DFT results

amorphous SiO2 with 4.1 OH per nm², Al atom (bonded to 3 C, and to O of the surface) of intact adsorbed AlEt3, coverage 0.69 per nm² by r²SCAN+rVV10 (remark: one small patch, and a learned potential made the glass; the surface is metastable, as it has a lower form; at best metastable, as a reacted form is lower) → shortest bond length Al-C 1.98 Å, longest bond length Al-C 1.99 Å, bond length Al-O (to the surface) 2.01 Å, height above the adsorbate-free surface's top heavy atom 0.6 Å
clean (110) surface of tungsten, Al atom (in C2H6Al; bonded to 2 C, and to 4 W of the surface) of the adsorbed product of the step AlMe3 → AlMe2* + Me*, surface coverage 0.88 nm⁻² by r²SCAN+rVV10 (remark: the product may have lower forms) → shortest bond length Al-C 1.96 Å, longest bond length Al-C 2.12 Å, shortest bond length Al-W (to the surface) 2.70 Å, longest bond length Al-W (to the surface) 3.19 Å, height above the adsorbate-free surface's top heavy atom 2.1 Å
AlN(10-10) (clean surface), Al atom (bonded to 2 C and Cl, and to N of the surface) of intact adsorbed AlMe2Cl, surface coverage 1.08 nm⁻² by r²SCAN+rVV10 (remark: at best metastable, as a reacted form is lower) → shortest bond length Al-C 1.94 Å, longest bond length Al-C 2.27 Å, bond length Al-Cl 2.36 Å, bond length Al-N (to the surface) 1.82 Å, height above the adsorbate-free surface's top heavy atom 1.8 Å
bare Ge(100), with buckled dimers (p(2×2)), Al atom (in C2H6Al; bonded to 2 C, and to Ge of the surface) of reacted AlMe3 (split into C2H6Al (on Ge) and CH3 (on Ge)), coverage 0.78 per nm² by r²SCAN+rVV10 (remark: other products may be lower) → shortest bond length Al-C 1.95 Å, longest bond length Al-C 1.96 Å, bond length Al-Ge (to the surface) 2.44 Å, height above the adsorbate-free surface's top heavy atom 1.3 Å
clean Si-Co-Si trilayer-terminated CoSi<sub>2</sub>(111), Al atom (bonded to 3 C, and to Si and Co of the surface) of intact adsorbed AlEt3, surface coverage 0.91 nm⁻² by r²SCAN+rVV10 (remark: at best metastable, as a reacted form is lower) → shortest bond length Al-C 1.98 Å, longest bond length Al-C 2.28 Å, bond length Al-Si (to the surface) 2.56 Å, bond length Al-Co (to the surface) 2.57 Å, height above the adsorbate-free surface's top heavy atom 2.1 Å
p(2×1)-O/Mo(110) (0.5 ML, threefold hollow), Al atom (in C2H6Al; bonded to 2 C, and to 2 O of the surface) of reacted AlMe3 (split into C2H6Al (on O) and CH3 (on Mo)), surface coverage 0.89 nm⁻² by r²SCAN+rVV10 (remark: other products may be lower) → shortest bond length Al-C 1.95 Å, longest bond length Al-C 1.96 Å, bond length Al-O (to the surface) 1.88 Å, height above the adsorbate-free surface's top heavy atom 1.5 Å
amorphous Al2O3 with 7.2 F per nm², Al atom (bonded to 2 C, and to F of the surface) of intact adsorbed AlEt3, coverage 0.90 per nm² by r²SCAN+rVV10 (remark: one small patch, and a learned potential made the glass; the surface is metastable, as it has a lower form; partly dissociated, with a bond stretched by over 18%; a bond of the surface opens) → shortest bond length Al-C 1.94 Å, longest bond length Al-C 1.95 Å, bond length Al-F (to the surface) 1.82 Å, height above the adsorbate-free surface's top heavy atom 1.6 Å
(0001)-oriented 4H-SiC with a single OH attached to every outermost silicon atom, Al atom (bonded to 2 C and Cl, and to O of the surface) of intact adsorbed AlMe2Cl, surface coverage 1.02 nm⁻² by r²SCAN+rVV10 (remark: an idealized termination) → shortest bond length Al-C 1.95 Å, longest bond length Al-C 1.96 Å, bond length Al-Cl 2.20 Å, bond length Al-O (to the surface) 2.00 Å, height above the adsorbate-free surface's top heavy atom 2.0 Å